Formula, Theory, Remark, Al_Mo–V_Mo pair migration barrier along [-111] [eV], Al_Mo–V_Mo pair migration barrier along [1-45] [eV], Aluminum interstitial or interstitialcy migration barrier in the [-111] direction [eV], Aluminum interstitial or interstitialcy migration barrier in the [1-45] direction [eV]
Al diffusion along the Σ7 (321)[-111] symmetric tilt grain boundary in bcc Mo, RPBE, the same calculation in r2SCAN missed its lab check, 1.28, 1.82, 0.34, 3.01